With HSE06, we obtain for a neutral Se vacancy in Zn6S3Se2Te [C222] (24-atom cell) a mean outward shift of the defect site's first shell of neighbours of -0.076 Å and a largest shift of a host atom of 0.946 Å.

With PBEsol, we obtain for Li_{V} in wolframite-type InVO4 (1 out of 4) a net spin moment of the cell of 4 μB and a largest spin moment on one atom of 0.505 μB.

With HSEsol, we obtain for a nanosheet of Sc2BiSbTe6 [No. 6] (2 layers thick) (remark: doubtful) an ionization potential of 3.70 eV.

With r2SCAN, we obtain for a HfPd4Au4(001) slab [No. 139] (film 3.9 angstroms in thickness) (remark: doubtful) a density of states within about 0.2 eV of the Fermi level of 0.269 states/eV per atom.

With r2SCAN, we obtain for neutral V_{Pt} in IrPtSi [No. 216] (48 atoms per supercell, pure elements as reference) (remark: doubtful) a formation energy of 2.75 eV.

With PBEsol, we obtain for Li4CaSc3 [No. 65] a formation energy of 0.22 eV per atom.

Calculations on a Sr3BiS4(100) slab [No. 139] (film 6.0 angstroms in thickness) with HSE06 (remark: doubtful) yield a work function of 1.99 eV.

Calculations on neutral V_{Zn} (site 6 of 7) in MgZn7O8 [No. 8] (periodic cell with 32 atoms) with HLE16 yield a calculated widest gap near the Fermi level of 3.040 eV and a calculated gap between filled and empty levels of 0.049 eV.

Calculations on BaAg3In4 [No. 123] with HSE06 yield a density of states within about 0.4 eV of the Fermi level of 0.394 states/eV per atom.

With HSEsol, we obtain for a Ca2RhGeSn(010) slab [No. 12] (film 6.6 angstroms in thickness) a density of states within about 0.2 eV of the Fermi level of 0.464 states/eV per atom.

Calculations on a VCr2Mn(110) slab [No. 216] (film 10.0 angstroms in thickness) with PBEsol (remark: doubtful) yield a density of states within about 0.2 eV of the Fermi level of 0.882 states/eV per atom, a spin polarisation near the Fermi level of -3.84 % and a largest spin moment on one atom of 1.276 μB.

Calculations on a MnBiS2Cl(010) slab [No. 62] (film 7.7 angstroms in thickness) with HSE06 (remark: not the ground state) yield an ionization potential of 6.13 eV.